Simulation summary

With r²SCAN, we obtain for the Mg2LaSnGe(100) surface (I4mm, No. 107) (11.0 Å thick film) (remark: doubtful) an average DOS within approximately ±0.2 eV of the Fermi level of 0.501 states/eV per atom.

Calculations on the BaPtPdIn2(100) surface (P4/nmm, No. 129) (7.1 Å thick film) with WC (remark: doubtful: the cells may differ in a second way, such as a distortion that only some of them made, so their differences needn't come from the stated change) yield an average DOS within approximately ±0.2 eV of the Fermi level of 0.434 states/eV per atom.